A lanthanum-on-tantalum substitution in MoNTa (space group No. 129) (25% La doping) was studied in DFT-HSE06, where its density of states within about 0.4 eV of the Fermi level equals 0.244 states/eV per atom.

Within MACE-MPA-0 (machine-learned potential), the (101) face of FeSn4 (space group No. 124) (film thickness 6.4 Å) is found to have a surface energy of 0.48 J/m².

Within HSEsol, CuIr4La2Si3 (space group No. 115) is found to have a density of states within about 0.4 eV of the Fermi level of 0.408 states/eV per atom.

Within PET-MAD-S 1.6 (machine-learned potential), the (110) face of c-boron monophosphide (film thickness 9.6 Å) is found to have a surface energy of 2.14 J/m².

Within HSE12, the (11-20) face of KO2Sc (space group No. 194) (film thickness 4.8 Å) is found to have a calculated band gap of 3.58 eV.

Within optB88-vdW, a 2D slab of HfS2Te2Zr (space group No. 12) (layer number N = 1) is found to have a density of states within about 0.2 eV of the Fermi level of 0.128 states/eV per atom.

Neutral platinum on the magnesium site in AlMg2Pt4Si3 (space group No. 115) (relative to the pure elements, supercell of 40 atoms) was studied in r2SCAN+SOC (remark: doubtful: it includes the strain energy of another functional's geometry), where its defect formation energy equals 0.88 eV.

AsCuZn (space group No. 216) was studied in MS-PBEl, where its density of states within about 0.2 eV of the Fermi level equals 0.243 states/eV per atom and its mean Fermi velocity equals 8.590 10⁵ m/s.